Simulation summary

Task: estimate the DD-PBE0 on HSE06 geometries result for a substitutional antimony impurity at the lanthanum site (Sb_La) in A-type lanthanum oxide (charge -1, spin 1/2, about Cs symmetry, nucleus: La with 7 O at 2.36 to 2.79 Å, 3.48 Å from the atom with the most spin, mean of 2 alike) (remark: this charge is never the stable one).
Answer: ∫(ρ↑ − ρ↓) dV over the atom's Voronoi cell 0.037 electrons

Task: estimate the rev-vdW-DF2 result for the sublimation 1/4 Mg4(OiPr)4(Me)4(s) → MgC4H10O(g) (molecular solid, P2/c, 2 f.u. per primitive cell) (remark: this method missed its lab check on differences between like compounds; this functional's sublimation energies depend on the pseudopotentials).
Answer: static sublimation energy without vibrational contributions 225.7 kJ mol⁻¹ and Δ_subH at 298 K 220.4 kJ mol⁻¹

Task: estimate the RPBE//r²SCAN+rVV10 result for the reaction W(CO)6 → W(CO)5* + CO* (dissociative adsorption) on TiN(100) surface without adsorbates (surface cell area 1.16 nm²) (remark: r2SCAN+rVV10 missed its lab check on barriers; a higher saddle may lie on the way; its electronic state is in doubt; the saddle covers only a later part of the step; the saddle may be that of another motion).
Answer: reaction barrier referenced to the starting point of the path 0.05 eV, saddle-point energy relative to the separated reactants 0.79 eV and overall kinetic barrier (largest cumulative energy climb between any state and a later one) 0.79 eV

Q: What does RPBE//rev-vdW-DF2 give for the reaction Ru(cod)(CO)3* → Ru(cod)(CO)2* + CO* on Ru(0001) precovered with 7.5 NH per nm² (1.59 nm² cell, cod: 1,5-cyclooctadiene) (remark: the layer has a lower arrangement that the search missed)?
A: The E_TS − E(gas-phase reactant) is 0.15 eV.

Task: estimate the r²SCAN+rVV10 result for a monolayer of SnS-type Si₂STe whose upper sublayer holds Si and S and whose lower sublayer holds Si and Te (with no polar displacement, on its own relaxed lattice) (remark: not checked against measurements; the gap closes away from the polar form, so it's sensitive to the k-mesh).
Answer: relative energy (polar phase set to zero) 301.53 meV per 4-atom cell

Q: What does r2SCAN give for an O atom (bonded to 3 In; 2.84 Å from the defect) at an O vacancy holding one H (charge -1; as H on metal; the missing O was bonded to 1 In and 2 Ga; nearest metals Ga at 2.0 Å, Ga at 2.2 Å, In at 2.3 Å, In at 2.8 Å and In at 3.5 Å) in a-In-Ga-O (cation ratio In:Ga = 1:1) (remark: not checked against measurements; a learned potential made the glass; metals trap two of the electrons, and in HSE06 such forms are almost never as stable as charge +1; includes a lasting rearrangement of the glass; without the cell's charged background, about 0.2 eV higher per unit of positive charge; with the core hole its sign may differ)?
A: The O 1s binding energy shift without final-state effects, relative to the O average in the defect-free film is -0.06 eV and the O 1s binding energy shift in the initial-state approximation, relative to the same atom without the defect is 0.37 eV.

Q: What does rev-vdW-DF2 give for SiHCl₃ on Ni-terminated δ-Ni₂Si(100) (b < a < c setting) with 13.4 Si nm⁻² preadsorbed (1.05 nm² surface supercell)?
A: The Cl–Si bond length in the adsorbate is 2.04 angstrom and the Si–H bond length in the adsorbate is 1.48 angstrom.

Task: estimate the r²SCAN-D4//ωB97X-D3(BJ) result for H₂S oxidative addition to [Ru(dmbd)(CO)₂] forming [RuH(dmbd)(SH)(CO)₂] in the gas phase (dmbd: 2,3-dimethylbutadiene) (remark: the same calculation in ωB97M-V missed its lab check on activation energies).
Answer: enthalpy of the singlet transition state relative to the separated reactants at 298 K -41.6 kJ mol⁻¹

Task: estimate the HSE06 on r²SCAN+rVV10 geometries result for anatase TiO₂ co-doped with 1 Zn and 2 Ta on Ti sites per 16 formula units (most stable of the configurations tested, unstressed P4̄m2 structure) (remark: not checked against measurements).
Answer: computed bandgap energy 3.69 eV

Q: What does DD-PBE0 on HSE06 geometries give for a substitutional technetium impurity at the silicon site (Tc_Si) in beta-silicon nitride (charge +1, spin 1, about Cs symmetry, nucleus: Tc with 4 N at 1.83 to 1.92 Å, part of the defect and with the most spin) (remark: not checked against measurements)?
A: The ⁹⁹Tc nuclear quadrupole coupling constant (NQCC), eQV_zz/h is 19.6 MHz.

Q: What does HSE06 on r²SCAN geometries give for an O atom (bonded to 1 Ga and 2 Zn; 3.83 Å from the defect) at an O vacancy (charge 0; the missing O was bonded to 1 Ga and 2 Zn; nearest metals Ga at 1.4 Å, Zn at 1.5 Å, Zn at 1.8 Å, Ga at 3.3 Å and Ga at 3.4 Å) in a-Ga-Zn-O (cation ratio Ga:Zn = 1:1) (remark: such values missed their lab check; a learned potential made the glass)?
A: The electric quadrupole coupling constant C_Q of the O-17 nucleus is 4.36 MHz.

Q: What does rev-vdW-DF2 give for the band of the Ga-N stretch of N bonded to two C and Ga (mixed with the skeletal bend at N bonded to two C and Ga; the higher in wavenumber of 2 such; one mode per cell) at the reacting site after the step SiMe3(NMe2) → SiMe3* + NMe2* on GaAs(110), clean surface (1.4 nm² supercell) (remark: not checked against measurements; the product may have lower forms)?
A: The absolute IR intensity A per cell (E-field perpendicular to the surface) is 2.2 km/mol.

Q: What does r²SCAN+rVV10//rev-vdW-DF2 give for the reaction Si2Cl6* → 2 SiCl3* on Si-terminated C54-TiSi2(111) precovered with 5.1 I per nm² (1.36 nm² cell) (remark: the same calculation in rev-vdW-DF2 missed its lab check on clean surfaces' barriers; the surface itself rearranges; the barrier may be too low, as DFT didn't follow the whole path)?
A: The activation energy (E_a) relative to the adsorbed reactant state is 2.58 eV and the E_TS − E(gas-phase reactant) is 2.06 eV.

Task: estimate the r²SCAN with semicore states result for an O atom (bonded to 2 In and 1 Ga at 1.83 to 2.12 Å) in In-Ga-Zn oxide (amorphous, 4:1:1 metal atomic ratio) (pristine, quenched model 6) (remark: such values missed their lab check; a learned potential made the glass).
Answer: electric quadrupole coupling constant C_Q of the O-17 nucleus 6.26 MHz

Q: What does rev-vdW-DF2 give for NiCp(NO) adsorbed on Si-terminated NiSi2(111) precovered with 7.8 H per nm² (1.15 nm² surface supercell) (remark: this method missed its lab check on clean surfaces; the layer rearranges into a higher form than its reference, and a lower one may exist)?
A: The adsorption energy (negative values indicate binding) is -0.54 eV and the ΔE_ads relative to the clean surface (positive = weaker adsorption) is 1.00 eV.

Task: estimate the HSE06 result for Ag on Al's site in luzonite Ga3AlAs4 in P-43m (an ordered alloy) (remark: unreliable, as a larger cell changes the relaxation energy greatly).
Answer: lattice relaxation energy for electron capture by the -1 charge state 0.16 eV and ⟨ħω⟩ (e⁻ capture, initial q = -1) 20 meV

Q: What does PBEsol give for Th diffusion along the coincidence interface of Ir(111) with N-terminated wurtzite AlN(000-1) (4:3 coincidence cell, rotation angle 30°, AlN strained by 1% and 1%) (remark: the same calculation in r2SCAN missed its lab check; an idealized interface)?
A: The segregation energy relative to the most stable site in bulk Ir (negative = favourable) is -4.35 eV.

Q: What does r²SCAN on r²SCAN+rVV10 geometries give for a surface Zr atom (bonded to 6 O, and to C of the adsorbate; 1.8 Å below the adsorbate-free surface's top heavy atom) beside intact adsorbed AlEt3 on OH-terminated m-ZrO₂(1̄11) (4.5 bridging OH nm⁻²) (adsorbed at a surface density of 0.75 × 10¹⁴ per cm²) (remark: a bond of the surface opens; less sure, as electrons probably drifted into a level that the hole pulls down)?
A: The Bader atomic charge q(Zr) in the core-hole final state, hole charge counted is 2.63 e.

Task: estimate the r2SCAN result for interphase-boundary diffusion of C along coincidence-matched Cu(111)/O-terminated α-quartz SiO₂(0001) (4:1 coincidence cell, rotation angle 0°, SiO₂ strained by 2.8% and 2.8%) (remark: this method missed its lab check; an idealized interface).
Answer: Q along [1̄01] (formation + migration) 0.65 eV, Q along [12̄1] (formation + migration) 0.65 eV, change in diffusion activation energy from bulk to boundary (direction of lowest activation energy) -0.51 eV and lowest grain-boundary diffusion activation energy relative to bulk, including the segregation energy -1.15 eV

Task: estimate the r2SCAN result for an O atom (bonded to 1 In and 2 Ga; 3.27 Å from the defect) at an O vacancy with one H 2.6 Å away (charge -1; as H on metal; the missing O was bonded to 3 In; the metals nearest to the vacant site are In at 1.5 Å, In at 2.0 Å, In at 2.3 Å, Ga at 3.1 Å and Zn at 3.2 Å) in In-Ga-Zn oxide (amorphous, 2:3:1 metal atomic ratio) (remark: such values missed their lab check; a learned potential made the glass; metals trap two of the electrons, and in HSE06 such forms are almost never as stable as charge +1).
Answer: electric quadrupole coupling constant C_Q of the O-17 nucleus 4.55 MHz and electric field gradient asymmetry parameter 0.61

Q: What does r2SCAN give for the recoil ejection of AlF from the surface of fluorinated α-Al2O3(0001), with 15.3 bridging F per nm², then modified (O replaced by 2 F: 0.7 per nm²) (outward-normal kick to the whole AlF group incl. shared ligands, 2 Al-O, 3 Al-F and 1 F-Al bonds to the surface, Al 3.50 Å below the highest atom, 1.37 nm² cell, 0 K)?
A: The mean Al–O anchoring bond length, pre-kick is 1.86 angstrom, the mean Al–F anchoring bond length, pre-kick is 1.86 angstrom, the interatomic distance in the F–Al bond to the surface before momentum transfer is 1.77 angstrom, the pre-kick Al-F bond length in the group is 1.81 angstrom, the group Bader charge q_Bader before recoil is 1.68 e and the Bader partial charge on the recoil aluminum atom before it is kicked is 2.54 e.

Task: estimate the RPBE on rescaled r²SCAN geometries result for a free-standing 0.75 nm thick (101) film of CuAl2 in I4/mcm (12 atomic layers, both faces Al-terminated and cut 0.34 Å above the next Cu layer, with 4.3 F atoms/nm² adsorbed in an ordered layer on the top face, 300 K, current along [1-1-1]) (remark: not checked against measurements).
Answer: ballistic conductance per unit width 5.76 G₀/nm, ballistic conductance per unit cross-sectional area 0.585 ×10¹⁵ S/m², per-area ballistic conductance ratio (G/A)/(G/A)_bulk 0.602, σ/σ_bulk in the constant relaxation time approximation with τ = τ_bulk 0.310 and ballistic conductance normalised by that of the bare film for the same transport direction 0.919

Task: estimate the PBEsol result for randomly placed F atoms on Ni sites in NiAl in Pm-3m (2.8 per 100 lattice sites, or 6% of the Ni sites) (remark: many defects may have changed form on relaxing).
Answer: root-mean-square displacement of atoms from their ideal lattice positions 0.14 angstrom and largest eigenvalue of the strain tensor relative to the volume-matched perfect crystal, in any cell, accurate to within 2 points 0.4 %

Task: estimate the r²SCAN on HSE06 geometries result for substitutional copper (Cu_Ge) in Ge (germanium) (at the measured lattice, charge 0, spin 1/2, about Cs symmetry, nucleus: Ge with 4 Ge at 2.45 to 2.46 Å, 3.99 Å from the atom with the most spin, mean of 2 alike) (remark: probably depends on the cell's size; sensitive to the k-mesh).
Answer: ∫(ρ↑ − ρ↓) dV over the atom's Voronoi cell 0.035 electrons

Task: estimate the RPBE//rev-vdW-DF2 result for COOH* on (CH₃)₃CN-precovered Mo(110), 2.9 (CH₃)₃CN nm⁻² (1.75 nm² surface supercell) (remark: the same calculation in rev-vdW-DF2 missed its lab check on clean surfaces).
Answer: formation energy referenced to gas-phase H₂O, CH₄ and H₂ 2.15 eV

Task: estimate the PBEsol ΔSCF on r²SCAN+rVV10 geometries result for a C atom (in a molecule with no bond to the surface; bonded to H, 2 C and Hf; one of 8 alike) of intact adsorbed Hf(MeCp)2Me(OMe) on am-SiO₂ with a surface OH concentration of 4.1 per nm² (adsorbed at a surface density of 0.69 × 10¹⁴ per cm²) (remark: not checked against measurements; one small patch, and a learned potential made the glass; the surface is metastable, as it has a lower form).
Answer: core-level C 1s binding-energy shift (relative to C bonded to H, 2 C and Hf in gaseous Hf(MeCp)2Me(OMe), a mean over 8 such atoms) 0.17 eV

Task: estimate the r2SCAN result for the 13 O atoms (those within 4 Å of the defect) at an O vacancy (charge 0; the missing O was bonded to 4 In; nearest metals In at 1.8 Å, In at 2.0 Å, In at 2.4 Å, In at 2.6 Å and In at 3.3 Å) in a-In-Ga-O (cation ratio In:Ga = 3:1) (remark: not checked against measurements; a learned potential made the glass; it may ionize in a larger cell).
Answer: initial-state ⟨E_B(defect) − E_B(no defect)⟩ for the O 1s level of the same atoms 0.10 eV

Q: What does optB88-vdW//rev-vdW-DF2 give for the reaction Hf(CH3O)(MeCp)2(NH)* → Hf(CH3OH)(MeCp)2N* on Hf/N-terminated HfN(100) (remark: the same calculation in rev-vdW-DF2 missed its lab check)?
A: The activation energy (E_a) relative to the adsorbed reactant state is 2.60 eV.

Task: estimate the r²SCAN ΔSCF on HSE06 geometries result for an O atom (bonded to 4 Hf at 2.12 to 2.31 Å; 2.5 Å from the defect's centre; 5.2 Å into the monoclinic HfO2 from the interface) at an O vacancy (charge 0; 5.9 Å into the monoclinic HfO2 from the interface) in a stack of monoclinic HfO₂(001) film on an amorphous SiO₂ substrate (remark: atoms' shifts narrowly missed their lab check; one small model of the interface).
Answer: O 1s BE shift vs. the same atom without the defect 0.08 eV

Task: estimate the BEEF-vdW on rev-vdW-DF2 geometries result for an ordered monolayer of the aminosilane C12H29NSi (O-H* + R-SiMe2(NMe2) → O-SiMe2R* + HNMe2, R = octyl) on hydroxylated rutile SnO2(110), with 4.7 terminal OH and 4.7 bridging OH per nm² (1-molecule cell, 2.33 molecules/nm²) (remark: this kind of calculation missed its lab check; sensitive to the slab's thickness; such changes were mostly too negative).
Answer: Φ_coated − Φ_uncoated (step in E_vac at zero band bending) -0.24 eV

Q: What does LAK ΔSCF on r²SCAN geometries give for a W atom (bonded to 2 O at 2.05 to 2.07 Å and 6 W at 2.69 to 3.23 Å; bonded to the added O; in the electrode's outer plane that the polarization points towards) at interstitial O (1.9 Å into the orthorhombic Hf0.5Zr0.5O2 from the electrode's outer plane that the polarization points towards) in a stack of slab of orthorhombic Hf₀.₅Zr₀.₅O₂ between the (001) faces of two tungsten electrodes, with a further 6.0 O atoms per square nanometre (remark: atoms' shifts narrowly missed their lab check; one small model of the interface; the stack has a lower, rebuilt form; includes a wider rearrangement of the stack)?
A: The W 4f BE shift vs. the same atom without the defect is 0.40 eV.

Task: estimate the r2SCAN result for an O atom (bonded to 2 Ga and 1 Zn; 2.77 Å from the defect) at an O vacancy holding two H (charge 0; as two H on metals; the missing O was bonded to 3 Ga; nearest metals Ga at 1.9 Å, Ga at 2.1 Å, Ga at 2.6 Å, Ga at 3.0 Å and Ga at 3.4 Å) in a-Ga-Zn-O (cation ratio Ga:Zn = 5:1) (remark: such values missed their lab check; a learned potential made the glass; the sign means little, as η is near 1).
Answer: electric quadrupole coupling constant C_Q of the O-17 nucleus -5.32 MHz and electric field gradient asymmetry parameter 0.91